Calculated properties

r²SCAN predicts that D03 Fe₃Ga (Fm3̄m, #225) (on the lattice of Fe3Si) has a lowest ω_opt(Γ) (< 0 if imaginary) of 221.6 cm-1.

PET-OMat-S (machine-learned potential) gives HfZr (P-6m2) (+3% biaxial strain in the (0001) plane) a lowest ω_opt(Γ) (< 0 if imaginary) of 81.59 cm-1.

PET-MAD-S 1.6 (machine-learned potential) gives monoclinic Pb₂CGe (Cm, #8) a lowest ω_opt(Γ) (< 0 if imaginary) of 34.34 cm-1.

SevenNet-l3i5 (machine-learned potential) gives Al2CO (R3m) a lowest ω_opt(Γ) (< 0 if imaginary) of 182.6 cm-1.

MACE-MPA-0 (machine-learned potential) gives orthorhombic K₅Sr₂P₃ (Fmmm, #69) a lowest ω_opt(Γ) (< 0 if imaginary) of 47.13 cm-1.

r²SCAN gives orthorhombic ordered Ta₀.₅Nb₀.₅As (Imm2, #44) (+1% biaxial strain in the (001) plane, other dimensions held) a lowest ω_opt(Γ) (< 0 if imaginary) of 128.8 cm-1.

DFT-LDA gives rhombohedral La₂ScAlO₆ (R3̄, #148) (on the lattice of La2LuAlO6) a lowest ω_opt(Γ) (< 0 if imaginary) of 40.03 cm-1, a relative permittivity εr (electronic contribution, averaged over directions) of 4.950, a directionally averaged long-wavelength refractive index of 2.225 and a birefringence Δn (ne − no) of -0.081.

SevenNet-0 (machine-learned potential) predicts that BaSc2HfO6 (P4/mmm) has a lowest ω_opt(Γ) (< 0 if imaginary) of -283.0 cm-1.